Simulation summary

Crystal, System, Theory, Remark, (0/-2) defect level below the bottom of the conduction band [eV], (0/-2) defect level above the top of the valence band [eV]
interstitial O in amorphous InGaZnO4, "at a site where it rests at charge 0 as a peroxide ion, with O bonded to Zn at 2.05 Å, Ga at 2.07 Å, and O bonded to Ga at 1.95 Å, Zn at 2.10 Å, In at 2.28 Å", DD-PBE0, "a learned potential made the glass; not checked against measurements, and a related check on crystals missed; one site in one model", 1.55, 1.75